CsCl-type SiRu
functional: PBEsol
remark: without LO-TO splitting
top zone-centre optical mode: 242 1/cm

CdI2-type NiO2, +1.5% biaxial strain in the (0001) plane, other dimensions held
functional: LDA
remark: without LO-TO splitting
top zone-centre optical mode: 643 1/cm